{"formula": "InGaNSb", "sg": "R3m", "case": "(11-20) surface, 7.7 Å film", "xc": "DFT-PBEsol", "electron affinity (EA) [eV]": 4.38}